First-principles data

| formula | theory | remark | vacancy-mediated migration barrier of substitutional Hf on Ir sites along [1-10], as an Hf–vacancy pair [eV] | vacancy-mediated migration barrier of substitutional Hf on Ir sites along [33-2], as an Hf–vacancy pair [eV] |
|---|---|---|---|---|
| Hf diffusion along the Σ11 [1-10] symmetric tilt boundary with a (113) boundary plane in fcc Ir | RPBE | the same calculation in r2SCAN missed its lab check | 1.96 | 2.82 |